Computed values

Within strained cells' levels (r²SCAN, without spin-orbit coupling), monoclinic Ag1 Cu1 Si1 Te3 (Cc, monoclinic) (temperature: 600, bands: hse06, carriers: holes, doping: 19) is found to have a hole deformation potential Ξh of 2.7 eV.
Within strained cells' levels (r²SCAN, without spin-orbit coupling), CsCuO2 (Cmcm) (temperature: 600, bands: hse06, carriers: holes, doping: 19) is found to have a hole deformation potential Ξh of 1.1 eV.
orthorhombic Ge1 Mg2 Se4 (Pnma, orthorhombic) was studied in strained cells' levels (r²SCAN, without spin-orbit coupling), where its hole deformation potential Ξh equals 1.9 eV.
Within strained cells' levels (r²SCAN, without spin-orbit coupling), orthorhombic Ba1 Cu2 Sn1 Te4 (Ama2, orthorhombic) (temperature: 300, bands: hse06, carriers: holes, doping: 19) is found to have a hole deformation potential Ξh of 1.4 eV.
cubic Ca6 N2 Pb1 Se1 (Fm-3m, cubic) (temperature: 600, bands: hse06, carriers: holes, doping: 19) was studied in strained cells' levels (r²SCAN, without spin-orbit coupling), where its hole deformation potential Ξh equals 1.9 eV.
TiAuGa (F-43m) (temperature: 300, bands: hse06, carriers: holes, doping: 19) was studied in strained cells' levels (r²SCAN, without spin-orbit coupling), where its hole deformation potential Ξh equals 0.9 eV.
Within strained cells' levels (r²SCAN, without spin-orbit coupling), orthorhombic Ga2 In1 Ru1 (Pmn21, orthorhombic) (temperature: 300, bands: hse06, carriers: holes, doping: 19) is found to have a hole deformation potential Ξh of 1.3 eV.
Ge4Te3S (R-3m) (temperature: 600, bands: hse06, carriers: holes, doping: 19) was studied in strained cells' levels (r²SCAN, without spin-orbit coupling), where its hole deformation potential Ξh equals 3.0 eV.